DFT results

HSE06 on r2SCAN geometries predicts that a Zn atom (bonded to 4 O; 3.51 Å from the defect) at interstitial H (charge +1; as a hydroxyl; nearest metals Zn at 2.4 Å, In at 2.7 Å, In at 2.9 Å, Zn at 2.9 Å and In at 2.9 Å) in non-crystalline InGaZnO4 (remark: such values missed their lab check; a learned potential made the glass; includes a lasting rearrangement of the glass) has a C_Q(⁶⁷Zn) of 32.0 MHz.

r2SCAN+rVV10 gives the reaction MeSH → SMe* + H* (by S-H scission; MeSH = methanethiol) on bare Mo(110) (1.12 nm² cell) (remark: this method missed its lab check on barriers) a surface reaction barrier starting from the adsorbed state of 0.17 eV and an ETS relative to the separated reactants of -1.63 eV.

ωB97X-D3(BJ) predicts that gaseous Mg(OEt) (name: ethoxomagnesium) has a Hirshfeld charge q(Mg) of 0.42 e, a Hirshfeld charge on the ethoxy ligand of -0.42 e, a Hirshfeld spin on Mg of 0.97 and a net Hirshfeld spin of the OC2H5 fragment of 0.03.

transition-state theory on optB88-vdW//r2SCAN+rVV10 gives the reaction Zr(NMe2)4 → C8H23N4Zr* + H* (by C-H scission, on the surface's metal atoms; Zr(NMe2)4 = tetrakis(dimethylamido)zirconium) at a full inhibitor layer of bis(dimethylamino)dimethylsilane (bound by SiMe2(NMe2)2 → SiC4H12N* + C2H6N*; 1.1 per nm²), less one molecule per cell, on bare TiN(100) (1.78 nm² cell, gas at 10 Pa) (remark: not checked against measurements; assumes that the H is carried off; its electronic state is in doubt; with estimated vibrations) a log10 of the net turnover frequency in s⁻¹ at 150 °C, neglecting competing reactions of -3.8, a log10 of the net turnover frequency in s⁻¹ at 250 °C, neglecting competing reactions of -0.6 and a log10 of the net turnover frequency in s⁻¹ at 350 °C, neglecting competing reactions of 1.6.

r2SCAN+rVV10 predicts that the reaction Sc* + 3 F* + 2 SiBr4(g) → Sc vacancy + ScFBr2(g) + 2 SiFBr3(g) at a top Sc atom (originally bonded to 5 F) on ScF3(100) at its fivefold site (1.62 nm² cell) (remark: this method missed its lab check on which materials etch; the vacancy's form may be peculiar to r2SCAN+rVV10) has a net reaction energy per atom removed of 4.48 eV.

r2SCAN + T-matrix and Boltzmann transport predicts that the point defect Zn_C in 4H-SiC (P63mc) (4H phase, C h-site, charge q = 0, 2 unpaired spins, defect density 1e20 cm⁻³, 300 K, BTE-RTA) (remark: this method missed its lab check; leaves out scattering by the defect's spin or reorientation; may not be converged in the phonon mesh) has a vibrational frequency below which modes carry 50% of the phonon heat flux of 2.1 THz and a phonon mean free path (MFP) at which cumulative κ reaches 50% of the total of 1300 nm.

r2SCAN+rVV10 predicts that the reaction O-H* + Hf(MeCp)2Me(OMe) → O-Hf(MeCp)2Me* + MeOH (Hf(MeCp)2Me(OMe) = methoxo(methyl)bis(methylcyclopentadienyl)hafnium) at a full inhibitor layer of (dimethylamino)trimethylsilane (bound by SiMe3(NMe2) + H* → SiC3H9* + C2H7N; 2.5 per nm²) on amorphous HfO2 with 6.7 OH per 100 Å² of surface (1.19 nm² surface unit cell) (remark: a surface atom is drawn up, over an unknown barrier; an unconfirmed saddle; one patch of a glass that a learned potential made) has a Bader atomic charge of the H atom taking part in the reaction, at the transition state of 0.63 e and a Bader atomic charge of the Hf atom taking part in the reaction, at the transition state of 2.30 e.

harmonic transition-state theory on rev-vdW-DF2 predicts that OH* dissociation to H* + O* over the Si-terminated C54-TiSi2(111) slab (remark: this method missed its lab check on barriers) has a log₁₀ of the forward rate constant kf (s⁻¹) at 200 °C of 7.0, a log₁₀ of the forward rate constant kf (s⁻¹) at 300 °C of 8.0, a log₁₀ of the forward rate constant kf (s⁻¹) at 400 °C of 8.8 and a log10(k_rev/s⁻¹) at 300 °C, per site at unit coverages of 2.8.

r2SCAN+rVV10 gives the Nd_Li defect at the (11-20) 180° domain wall in R3c LiNbO3 (Y-type wall, q = +2, defect at (0.25, 0.25, 0.25) in the rhombohedral cell of the paraelectric parent, 82 Å² of wall per defect) (remark: not checked against measurements) an energy barrier for moving the defect-free domain wall over the same wall area of 0.212 eV.

r2SCAN molecular dynamics gives one impact of a neutral 25 eV Ar atom on a-SiO2 with 1.4 free OH/nm² (incident along the normal, aimed at a point 0.1 Å from the middle of the widest gap between the top atoms, on a line that passes 0.78 Å from O 3.4 Å below the top and 1.48 Å from Si 3.7 Å below the top, slab at 0 K) (remark: the total energy wasn't well conserved; one trajectory, not a mean; a learned potential made the glass) an E_kin of the remaining atoms at the final time step (322 fs) of 7.43 eV, a change in potential energy ΔU at the end of the trajectory, t = 322 fs of 7.62 eV and a total energy absorbed by the damping that represents the bulk at the final time of 322 fs of 6.68 eV.

DFT-r2SCAN predicts that an O atom (bonded to 3 In and 1 Zn; 3.69 Å from the defect) at an O vacancy (charge 0; the missing O was bonded to 2 In, 1 Ga and 1 Zn; nearest metals Ga at 1.6 Å, In at 1.8 Å, Zn at 2.3 Å, In at 2.7 Å and In at 3.5 Å) in amorphous In-Ga-Zn oxide (In:Ga:Zn = 5:1:6) (remark: not checked against measurements; a learned potential made the glass; with the core hole its sign may differ) has an initial-state O 1s core-level binding energy shift relative to the O average in the defect-free film of 0.04 eV and an initial-state contribution to the O 1s binding energy shift, referenced to the same atom with no defect present of 0.00 eV.

DFT-HSE06 predicts that the point defect Ta_Ga in α-GaN (ground-state configuration in each charge state) (remark: not checked against measurements) has a hydrostatic strain-induced shift in formation energy for charge state q = +1 at ΔV/V = -1.5%, with EF at the valence band maximum of 113 meV, a hydrostatic strain-induced shift in formation energy for charge state q = +1 at ΔV/V = +1.5%, with EF at the valence band maximum of -108 meV, an E_form(ε_biax = -2%) − E_form(ε_biax = 0), (001) plane, q = +1, EF = EV of 373 meV, an E_form(ε_biax = +2%) − E_form(ε_biax = 0), (001) plane, q = +1, EF = EV of -234 meV, a ΔE_form (-1% strain, uniaxial stress ∥ [100], q = +1, EF at VBM, most stable orientation) of 83 meV and a ΔE_form (+1% strain, uniaxial stress ∥ [100], q = +1, EF at VBM, most stable orientation) of -48 meV.